DFT results

When wurtzite ZnO with Mg on 25% of the cation sites, with the dopants filling adjacent basal planes in turn (stress-free, Zn36Mg12O48 cell) is calculated with r²SCAN+rVV10 (remark: this method missed its lab check), the ε_xx^∞ (x ⊥ c) is 3.88 and the high-frequency dielectric constant parallel to the c axis is 3.83.
We ran r²SCAN+rVV10 on one H2 molecule on free-standing monolayer 1H-MoS2 with two S vacancies, one in each face and as close as they can be (physisorbed) (remark: the molecule can also react with the sheet) and found that its H-H bond length in the molecule is 0.745 Å, its largest shift in position of a sheet atom is 0.00 Å and its net spin moment is 0.00 μB.